Task: estimate the r²SCAN+rVV10 result for a vacuum-separated HfO₂ (010) slab containing 5 cation layers and constructed from the monoclinic structure (space group P21/c) (unpassivated) (remark: not checked against measurements).
Answer: d_1,2 (cation layers numbered from the surface, mean of both surfaces) 2.375 Å and d_2,3 (cation layers numbered from the surface, mean of both surfaces) 2.615 Å

Q: What does r²SCAN+rVV10 give for a polar o-phase (Pca21) Hf₀.₅Zr₀.₅O₂ (101) film with 8 layers of metal ions and vacuum on both sides ([001] polar axis, layer-by-layer Hf/Zr ordering, biaxial strain ε = -3%, adsorbate-free) (remark: not checked against measurements; it may have no barrier to the lower form; only metastable)?
A: The cation-plane spacing d(1–2), numbered inwards from the face at the positive end of the polarisation is 1.870 Å, the cation-plane spacing d(2–3), numbered inwards from the face at the positive end of the polarisation is 1.805 Å, the cation-plane spacing d(3–4), numbered inwards from the face at the positive end of the polarisation is 1.819 Å, the cation-plane spacing d(4–5), numbered inwards from the face at the positive end of the polarisation is 1.935 Å, the cation-plane spacing d(5–6), numbered inwards from the face at the positive end of the polarisation is 1.972 Å and the cation-plane spacing d(6–7), numbered inwards from the face at the positive end of the polarisation is 1.966 Å.